K2NaRhH6 (Fm-3m) by r²SCAN => E_form -0.42 eV atom⁻¹
laurionite-type barium hydroxide iodide by r2SCAN+rVV10 => calculated density 4.75 g cm⁻³, E_compound − E_competing phases -66 meV atom⁻¹, cohesive energy 4.31 eV atom⁻¹
C8 F2 Ta5 Ti4 (P3m1, no. 156) by r2SCAN+rVV10 => calculated E_gap 0.00 eV
Br2 Cl2 O3 S2 (P1̄, no. 2) by r2SCAN+D4 => E_form -0.62 eV atom⁻¹
Ca1 P1 Pd3 (Aea2, no. 41) by r2SCAN+rVV10 => atomic volume 17.6 Å³ per atom
Ba1 F5 K1 Mg1 (P4/nmm, no. 129) by an optimally tuned hybrid (PBE-based, with a spin-orbit correction) => calculated Eg^dir − Eg (optimally tuned hybrid) 0.00 eV
scandium nickel borocarbide (I4/mmm, no. 139) by r²SCAN => B0 211 GPa
Al1 Gd1 Si2 (P3̄m1, no. 164) by r²SCAN => E_form -0.49 eV atom⁻¹